First-principles data

tetragonal magnesium lead bismuth bromide (Mg2PbBiBr3) (P4/mmm) | DFT-LDA | cell volume per atom 29.2 Å^3/atom